Simulation summary

Compound  Space group  System  Theory  Remark  Result
B2ONH  Pnma  -  r2SCAN+rVV10  -  average volume per atom 9.4 Å³ per atom
HfSi (111) surface  Cmcm  -  RPBE  on (111), nearest to Hf  RPBE dissociative adsorption energy of NH3 (adjacent fragments) -0.44 eV
Hf3ZrN2 (10-1) surface  C2/m  -  DFT (r2SCAN)  -  γ_surf 1.77 J/m2
Ca3Sn2GeTe6  P-3m1  -  HSE06+D3  -  theoretical bandgap 1.31 eV
Y3O3TeI  P4/nmm  -  r2SCAN+rVV10, harmonic  -  minimum optical phonon frequency at q = 0 (r2SCAN, imaginary given as negative) 23 1/cm; highest q = 0 phonon frequency from the analytic part of the r2SCAN dynamical matrix 572 1/cm; softest cell-doubling zone-boundary phonon in r2SCAN (imaginary frequencies given as negative) -30 1/cm; largest imaginary phonon frequency (r2SCAN, given as negative, 0 if none) -30 1/cm; maximum phonon frequency (r2SCAN) 598 1/cm
Ca2BiCl  I41/amd  -  DFT (r2SCAN)  -  average volume per atom 30.7 Å³ per atom
GaAsO4  P21/c  -  r2SCAN+rVV10  -  electron effective mass 0.34 m0
RaH2  Fm-3m  -  DFT (r2SCAN)  -  shear modulus μ 16 GPa; Young's modulus 40 GPa
ScZrPt2  Fm-3m  -  DFT (r2SCAN)  -  formation energy from the elements -1.14 eV atom⁻¹
BiReO4  Cmcm  -  DFT (r2SCAN)  -  shear modulus μ 70 GPa; Young's modulus 181 GPa
BiSiAsO5  R3  -  DFT (r2SCAN)  -  theoretical bandgap 4.11 eV
CsB2C12  P6/m  -  DFT (r2SCAN)  -  net spin moment 0.00 μB per atom
HgCd3Te2Se2 (010) surface  Pmn21  -  the study of adsorption in HSE06+D4 (starting from r2SCAN+rVV10's structures)  -  adsorption energy of oxygen from HSE06 with the D4 dispersion correction 2.45 eV; adsorption energy of sulfur from HSE06 with the D4 dispersion correction 0.67 eV; E_ads(O) − E_ads(S) (HSE06+D4) 1.78 eV
ZrSn2N4  Imma  -  r2SCAN+rVV10  -  shear modulus μ 98 GPa; Young's modulus 252 GPa
NaNb3Bi2  P4/mmm  -  DFT (r2SCAN)  -  shear modulus μ 20 GPa; Young's modulus 54 GPa
Sr9Bi2Te6  P-3m1  -  hybrid DFT (HSE06)  -  theoretical bandgap 1.56 eV
BeZnSn2As4  I-4  put: acceptor, on: cation, density: saturated, kelvin: 300, level: hse06-edges  py-sc-fermi, on r2SCAN's energies with HSE06's band edges  -  log₁₀ of the hole density p (cm⁻³) at 300 K 19.0; Fermi level position above the valence band edge at 300 K 0.01 eV
Mg3WO6  R3  (11-20) surface, against: GaN  HSE06, as a correction to r2SCAN  a learned potential puts a cut that couldn't be used 0.52 J/m² lower  ionization potential from the HSE06 hybrid functional 8.59 eV; HSE06 electron affinity 3.66 eV
ReAu5Bi3Sb3As6  P-3  -  DFT (r2SCAN)  -  crystal density 10.42 g/cm3; ΔE vs. competing phases 122 meV/atom; energy of cohesion 3.06 eV atom⁻¹; DOS at E_F 0.45 per eV per atom
Bi24O37  P1  -  hybrid DFT (HSE06)  -  theoretical bandgap 2.25 eV
ScTiPd2Sn2 (103) surface  P-4m2  -  DFT (LDA)  -  γ_surf 1.56 J/m2
InGeAsO6  P321  -  r2SCAN+rVV10  -  CB to CB+1 separation ΔE at the CBM k-point 2.71 eV; minimum energy spacing between the highest and second-highest valence bands near the band edge 0.00 eV; lowest hole effective mass in any crystal direction 4.98 m0; largest principal effective mass of holes 7.07 m0; magnitude of the exchange splitting of the valence band edge 0.00 eV; separation ΔE between the top valence band and the next lower band at the hole band edge 0.18 eV
Mg2RhSi  P63/mmc  -  DFT (r2SCAN)  -  formation energy from the elements -0.59 eV atom⁻¹
CsTa7Mo2N10  P-6m2  -  r2SCAN+rVV10  -  theoretical bandgap 0.00 eV
YMoN2  Pnma  neutral V_N  DFT (r2SCAN)  -  change in total cell magnetization due to one vacancy 0.00 μB
Sr2CuO2Cl (0001) surface  R-3m  -  DFT (r2SCAN)  -  γ_surf 0.56 J/m2
Li2NiO3  C2/c  -  r2SCAN+U  -  formation energy from the elements -1.60 eV atom⁻¹
Mn2Al3Si  C2  NM calculation  DFT (r2SCAN)  -  average volume per atom 12.4 Å³ per atom
ScSiTe3  R-3  -  HSE06+D3  -  theoretical bandgap 1.11 eV
Cr2FeC6Sb2Te2  P-3m1  -  DFT (r2SCAN)  the magnetic order is undecided  net spin moment 0.70 μB per atom
NaCaSbO4 (011) surface  P21/c  -  DFT (r2SCAN)  -  γ_surf 0.86 J/m2
HgCdTeSe  I212121  -  r2SCAN+rVV10  -  average volume per atom 31.6 Å³ per atom